First-principles data

## c-In2O3, gallium–fluorine complex (Ga_In–F_i), charge 0, spin 1/2, on the In site with 6 O at a mean 2.18 Å, about C1 symmetry, nucleus: In with 1 F at 2.14 Å and 6 O at 2.15 to 2.27 Å, 2.24 Å from the atom with the most spin
HSE06 results
remark: the isotropic part lacks core polarization
A_iso(¹¹⁵In): -50.9 MHz
¹¹⁵In anisotropic HF coupling A_aniso (A∥ = A_iso + 2A_aniso): -1.12 MHz

## zinc-blende InP (F-43m), Se on P's site next to a vacancy of P, charge +1, spin 1/2, about C1 symmetry, nucleus: In with 3 P at 2.55 to 2.60 Å and 1 In at 3.14 Å, with the most spin
PBEsol on HSE06 geometries results
remark: this charge is never the stable one; the isotropic part lacks core polarization
A_iso(¹¹⁵In): 1402 MHz
¹¹⁵In anisotropic HF coupling A_aniso (A∥ = A_iso + 2A_aniso): 60.8 MHz

## InGaZnO4 (#10), substitutional manganese impurity at the gallium site, Ga and Zn ordered in rows, charge -1, spin 5/2, about Cs symmetry, nucleus: In with 6 O at 2.17 to 2.23 Å, 3.66 Å from the atom with the most spin
HSE06 results
remark: the isotropic part lacks core polarization
A_iso(¹¹⁵In): 8.12 MHz
¹¹⁵In anisotropic HF coupling A_aniso (A∥ = A_iso + 2A_aniso): 0.43 MHz

## HfO2 (#29), substitutional indium impurity at the hafnium site, charge 0, spin 1/2, about C1 symmetry, nucleus: In with 7 O at 2.07 to 2.47 Å, part of the defect, 2.47 Å from the atom with the most spin
r2SCAN on HSE06 geometries results
remark: a lower, rearranged state exists; the electron may be partly the host's own; the isotropic part lacks core polarization
A_iso(¹¹⁵In): -97.9 MHz
¹¹⁵In anisotropic HF coupling A_aniso (A∥ = A_iso + 2A_aniso): 2.10 MHz